First-principles data

Within vdW-DF3-opt2, PtCd2Te2Br4 in P-3m1 is found to have a ΔHf of -0.68 eV per atom.

PbThI6 in P-31c was studied in r2SCAN+rVV10, averaged at 300 K, where its direction-averaged hole mass equals 0.67 m_e.

GaNi4Ce in Cmmm was studied in DFT-PBEsol, where its intrinsic resistivity at 300 K equals 29.0 uOhm cm.

ZnCu3Sr3 in R3m was studied in r2SCAN, from the optical spectrum, where its plasma frequency of the conduction electrons equals 4.05 eV.